Crystal	Symmetry	System	Method	Remark	Result	measured
Cd3MgS3Se	R3m	-	PBEsol+U	-	direction-averaged optical dielectric constant 5.917; mean long-wavelength refractive index 2.433	-
Cd1 S2 Zn1	R3m, No. 160	-	PBE	doubtful	direction-averaged optical dielectric constant 6.145	-
rock-salt CaO	Fm-3m	-	PBE	-	direction-averaged optical dielectric constant 3.782; mean long-wavelength refractive index 1.945; birefringence Δn (ne − no) 0.000	electronic permittivity 3.28 (square of refractive index), refractive index 1.838 (free lime in clinker)
Ba1 O6 Sn1 Ti2	Amm2, No. 38	-	PBEsol	doubtful	direction-averaged optical dielectric constant 6.193; mean long-wavelength refractive index 2.489	-
rocksalt BaSe	Fm-3m, No. 225	-	PBE	-	direction-averaged optical dielectric constant 5.298; mean long-wavelength refractive index 2.302; birefringence Δn (ne − no) 0.000	electronic permittivity 4.97 (rock-salt), refractive index 2.268 (cubic, at 589 nm, 298 K)
Cd2 Se1 Te3 Zn2	C2, No. 5	-	PBEsol	doubtful	direction-averaged optical dielectric constant 9.092; mean long-wavelength refractive index 3.015	-
Al1 As2 Ga2 P1	P3m1, No. 156	+1.5% biaxial strain in the (11-20) plane	PBEsol	doubtful	direction-averaged optical dielectric constant 11.72; mean long-wavelength refractive index 3.423	-
Se	P3_121, No. 152	+2% biaxial strain in the (0001) plane	PBE+D3(BJ)	doubtful	direction-averaged optical dielectric constant 18.10	unstrained Se (trigonal, P3121): electronic permittivity 12 (along c, far-infrared reflectivity)
Na2PdC2	P-3m1	-2% biaxial strain in the (0001) plane	PBEsol	doubtful	direction-averaged optical dielectric constant 7.956; mean long-wavelength refractive index 2.821	-
AgCuCl2	P-4m2	-	PBE+D3(BJ)	doubtful	direction-averaged optical dielectric constant 5.321; mean long-wavelength refractive index 2.307	-
Na1 Nb1 Se2	P6_3/mmc, No. 194	-	PBEsol	doubtful	direction-averaged optical dielectric constant 12.33	-
Al2 In1 N4 Sc1	P3m1, No. 156	at 4.5 GPa	PBE	-	direction-averaged optical dielectric constant 5.814; mean long-wavelength refractive index 2.411	-
Mo1 S1 Se1	P-6m2, No. 187	-0.8% biaxial strain in the (0001) plane	PBE+D3(BJ)	doubtful	direction-averaged optical dielectric constant 13.78	-
Br1 La1 S4 Sc2	P4/mmm, No. 123	-	r²SCAN	doubtful	direction-averaged optical dielectric constant 5.311; mean long-wavelength refractive index 2.305	-
K1 O3 Ta1	Pm-3m, No. 221	-	r²SCAN	-	direction-averaged optical dielectric constant 4.913; mean long-wavelength refractive index 2.216; birefringence Δn (ne − no) 0.000	electronic permittivity 4.592, refractive index 2.14 (single crystal, long-wavelength electronic limit n_inf, extrapolated)
Al3 In2 P5	Imm2, No. 44	-1% biaxial strain in the (100) plane	PBEsol	doubtful	direction-averaged optical dielectric constant 9.229	-